Q: What does DFT (r2SCAN) give for ZrN (Fm-3m) (in tension along [111], other stresses relaxed) (remark: past the first instability in r2SCAN)?
A: The strain energy (at 20% tensile strain) is 452.0 meV/atom, the strain energy (at 22.5% tensile strain) is 564.2 meV/atom, the strain energy (at 25% tensile strain) is 686.4 meV/atom, the strain energy (at 27.5% tensile strain) is 817.4 meV/atom, the strain energy (at 30% tensile strain) is 956.3 meV/atom and the strain energy (at 32.5% tensile strain) is 1102.2 meV/atom.

Q: What does DFT (r2SCAN) give for Mo₅Si₃ (pentamolybdenum trisilicide) (#140) (W5Si3-type structure, in shear on (110) along [001], other stresses relaxed)?
A: The strain energy (at 21% shear strain) is 191.3 meV/atom, the strain energy (at 24.5% shear strain) is 244.2 meV/atom, the strain energy (at 26.3% shear strain) is 272.8 meV/atom, the strain energy (at 28% shear strain) is 298.6 meV/atom and the strain energy (at 28.9% shear strain) is 312.4 meV/atom.

Q: What does DFT-PBEsol give for Co (P63/mmc) (in tension along [10-10], other stresses relaxed)?
A: The strain energy (at 1% tensile strain) is 1.0 meV/atom, the strain energy (at 2.5% tensile strain) is 6.2 meV/atom, the strain energy (at 5% tensile strain) is 23.3 meV/atom, the strain energy (at 7.5% tensile strain) is 49.6 meV/atom and the strain energy (at 10% tensile strain) is 83.1 meV/atom.

Task: estimate the DFT (r2SCAN) result for Pd2Si (P-62m) (Fe2P-type structure, in shear on (01-10) along [0001], other stresses relaxed) (remark: past the first instability in r2SCAN).
Answer: strain energy (at 18.4% shear strain) 130.2 meV/atom, strain energy (at 19.2% shear strain) 134.9 meV/atom and strain energy (at 21% shear strain) 139.4 meV/atom

Q: What does r²SCAN+rVV10 give for MoS₂ (molybdenum disulfide) (#194) (2H polytype, in shear on (0001) along [2-1-10], other stresses relaxed)?
A: The strain energy (at 8.8% shear strain) is 4.6 meV/atom and the strain energy (at 10.5% shear strain) is 5.7 meV/atom.

Task: estimate the DFT (r2SCAN) result for AlN (aluminum nitride) (#216) (in shear on (111) along [11-2], other stresses relaxed).
Answer: strain energy (at 42% shear strain) 262.5 meV/atom

Task: estimate the DFT (r2SCAN) result for Ru (ruthenium) (#225) (in biaxial tension in (111), equal strains in the plane, free along its normal) (remark: run without spin, though a magnetic state lies lower at the highest stress; past the first instability in r2SCAN).
Answer: strain energy (at 4% biaxial strain) 89.0 meV/atom, strain energy (at 6% biaxial strain) 187.9 meV/atom, strain energy (at 8% biaxial strain) 311.5 meV/atom, strain energy (at 10% biaxial strain) 453.1 meV/atom, strain energy (at 12% biaxial strain) 606.4 meV/atom and strain energy (at 14% biaxial strain) 764.7 meV/atom

Task: estimate the DFT (r2SCAN) result for ScN (scandium nitride) (#225) (in tension along [111], other stresses relaxed) (remark: past the first instability in r2SCAN).
Answer: strain energy (at 40% tensile strain) 1744.1 meV/atom, strain energy (at 42.5% tensile strain) 1907.4 meV/atom and strain energy (at 45% tensile strain) 2068.1 meV/atom

Task: estimate the DFT (r2SCAN) result for ordered Ga-for-In substitution (1 per 8 In sites) in InP (indium phosphide) (#216) (neutral In7GaP8 cell of symmetry F-43m, in tension along [111], other stresses relaxed).
Answer: strain energy (at 1% tensile strain) 0.9 meV/atom, strain energy (at 2.5% tensile strain) 5.7 meV/atom, strain energy (at 5% tensile strain) 22.1 meV/atom, strain energy (at 7.5% tensile strain) 48.4 meV/atom, strain energy (at 10% tensile strain) 83.2 meV/atom and strain energy (at 12.5% tensile strain) 124.5 meV/atom

Q: What does DFT (r2SCAN) give for NbSi₂ (niobium disilicide) (#180) (C40 structure, in shear on (11-20) along [0001], other stresses relaxed)?
A: The strain energy (at 1.4% shear strain) is 1.3 meV/atom, the strain energy (at 3.5% shear strain) is 8.1 meV/atom, the strain energy (at 7% shear strain) is 32.1 meV/atom, the strain energy (at 10.5% shear strain) is 71.4 meV/atom, the strain energy (at 14% shear strain) is 124.7 meV/atom and the strain energy (at 17.5% shear strain) is 189.7 meV/atom.

Q: What does DFT (r2SCAN) give for ordered B-for-Ga substitution (1 per 8 Ga sites) in GaAs (gallium arsenide) (#216) (neutral Ga7BAs8 cell of symmetry F-43m, in tension along [111], other stresses relaxed) (remark: the structure may change to another form before the highest stress)?
A: The strain energy (at 10% tensile strain) is 82.0 meV/atom, the strain energy (at 12.5% tensile strain) is 114.0 meV/atom, the strain energy (at 13.8% tensile strain) is 130.7 meV/atom, the strain energy (at 15% tensile strain) is 148.2 meV/atom, the strain energy (at 17.5% tensile strain) is 184.4 meV/atom and the strain energy (at 20% tensile strain) is 221.2 meV/atom.